| Compound | Symmetry | Functional | Remark | E_form [eV atom⁻¹] |
|---|---|---|---|---|
| trigonal InGaTe₂ | P3m1 | SCAN | doubtful: it includes the strain energy of another functional's geometry | -0.36 |